HSE06+D3(BJ) predicts that S substituting for Te (site 3 of 3) in HfZr2Se3Te3 (space group P3m1) (1 in 12) has a substitution energy E$_{sub}$ of -1.15 eV. SevenNet-0 (machine-learned potential) predicts that the (100) surface of As$_{2}$Cu$_{4}$Y (space group P4$_{2}$/mnm) (slab thickness = 7.3 Å) has a surface energy σ of 0.94 J/m2. vdW-DF2 predicts that the (001) surface of BaGeIr (space group P2$_{1}$3) (slab thickness = 6.7 Å) has a workfunction of 3.16 eV. GAM predicts that the (100) surface of CuNiPtTa (space group I-4m2) (slab thickness = 3.8 Å) has a workfunction of 4.66 eV. PBEsol predicts that ordered Rb$_{2}$S$_{0.5}$Se$_{0.5}$ (space group R-3m) has an elastic constant C$_{33}$ of 25.27 GPa, an elastic constant C$_{44}$ of 8.39 GPa, a ν (Hill average) of 0.304, a longitudinal sound velocity v$_{l}$ (polycrystalline) of 2.891 km/s, a transverse sound velocity v$_{t}$ of the polycrystalline aggregate of 1.534 km/s and a θ$_{D}$ from elastic constants of 149.6 K. PBEsol predicts that Ga substituting for Zn in Cu2ZnSiS4 (space group Pmn21) (1 in 4) (remark: doubtful: the moment doesn't fit the electron count, so bands are partly filled on this k-mesh) has a cell spin magnetic moment of 0.679 μB and a maximum local spin moment of 0.148 μB. HLE17 gives the (100) surface of BiLa$_{2}$Rh$_{2}$ (space group P4/mbm) (slab thickness = 3.8 Å) a workfunction of 2.71 eV. PET-OMat-S (machine-learned potential) predicts that Pb$_{4}$S$_{3}$Se$_{2}$Sn$_{4}$Te$_{3}$ (space group Pm) has a transverse sound velocity v$_{t}$ of the polycrystalline aggregate of 1.529 km/s and a θ$_{D}$ from elastic constants of 160.9 K. PBEsol predicts that a neutral Cs vacancy ($\mathrm{V_{Cs}}$) in BrCsGeI$_{2}$ (space group P1) (30 atoms/cell) has a mean outward relaxation of the nearest neighbours around the defect of 0.050 Å and a greatest distance moved by any host atom of 0.254 Å. optB86b-vdW gives MoSiGe (space group P3212) a Voigt–Reuss–Hill shear modulus of 125.9 GPa, a Young's modulus (Voigt–Reuss–Hill average) of 308.4 GPa, a highest Gamma-point phonon wavenumber of the calculated cell of 348.8 cm⁻¹, a median photon energy of the optical transitions of 2.264 eV, an excess enthalpy over a mechanical mixture of P6222 MoSi$_{2}$ and P6222 MoGe$_{2}$ of 36.00 meV atom⁻¹ and a ν (Hill average) of 0.224. LDA predicts that a Na dopant on a Sr site ($\mathrm{Na_{Sr}}$) in Ga$_{4}$IrRh$_{2}$Sr (space group R-3m) (sublattice concentration 1/4) has a near-Fermi-level density of states (DOS, window half-width ≈ 0.4 eV) of 0.377 states/eV per atom. r2SCAN predicts that the (100) surface of Sr6InAl (space group I4/mmm) (5.7 Å film) has a ⟨d$_{NN}$⟩ of 3.541 Å, a distance between the top and bottom atomic planes of the slab of 2.984 Å and a minimum interatomic distance of 3.308 Å. r2SCAN predicts that the (10-10) surface of Mg3Y3CuGe2 (space group P-62m) (18.6 Å film) has a near-Fermi-level density of states (DOS, window half-width ≈ 0.2 eV) of 0.370 states/eV per atom. r2SCAN gives CoNi3 (space group R-3m) a compression modulus of 220 GPa. PET-OMat-S (machine-learned potential) gives FOSm (space group Pnma) a mean atomic volume of 13.6 Å3/atom. r²SCAN+SOC gives an Au dopant on a Pd site ($\mathrm{Au_{Pd}}$) in Ge$_{3}$PdSr (space group I4mm) (sublattice concentration 1/5) (remark: doubtful: it includes the strain energy of another functional's geometry) a substitution energy E$_{sub}$ of 0.63 eV. r2SCAN predicts that the (100) surface of Mo$_{3}$Ta$_{3}$W$_{2}$ (space group Immm) (slab thickness = 6.4 Å) (remark: doubtful: the cells may differ in a second way, such as a distortion that only some of them made, so their differences needn't come from the stated change) has a surface energy σ of 3.82 J/m2. PET-OMat-S (machine-learned potential) predicts that CdHg$_{3}$Te$_{5}$Zn (space group R3m) has a ΔH$_{f}$ of -0.27 eV per atom. PBEsol gives the (110) surface of AuY$_{3}$Zn$_{2}$ (space group P4/mmm) (slab thickness = 10.0 Å) a workfunction of 3.52 eV. r2SCAN predicts that a neutral V vacancy in V6WSi (space group Pm-3) (32-atom cell) has a near-Fermi-level density of states (DOS, window half-width ≈ 0.4 eV) of 0.955 states/eV per atom. HISS gives Ge substituting for In (4-fold site) in In5S8 (space group I-4m2) (1 in 10) a near-Fermi-level density of states (DOS, window half-width ≈ 0.4 eV) of 0.516 states/eV per atom. HSE06 predicts that a neutral Si vacancy ($\mathrm{V_{Si}}$) (site 4 of 6) in C$_{6}$GeSi$_{6}$Sn (space group Cm) (42 atoms/cell) has a near-Fermi-level density of states (DOS, window half-width ≈ 0.4 eV) of 0.159 states/eV per atom. rev-vdW-DF2 predicts that purple plague (Al$_{2}$Au) (space group Fm-3m) has a near-Fermi-level density of states (DOS, window half-width ≈ 0.4 eV) of 0.303 states/eV per atom. MGGAC gives the (010) surface of AlAsGa$_{2}$Se$_{3}$ (space group Cm) (slab thickness = 9.7 Å) (remark: doubtful: the cell's symmetry or starting geometry may have kept it from a lower structure) a conduction band minimum below the vacuum level of 4.08 eV.